Zr2Co [I4/mcm, no. 140] by DFT-LDA => m_spin(Zr) 0.00 μ_B, m_spin(Co) 0.00 μ_B
L12 Zr3Al by OFR2 => m_spin(Zr) 0.00 μ_B
C15b ZrNi5 by B3LYP => m_spin(Zr) 0.22 μ_B, m_spin(Ni) 0.88 μ_B
C15 ZrZn2 by rev-vdW-DF2 => m_spin(Zr) 0.49 μ_B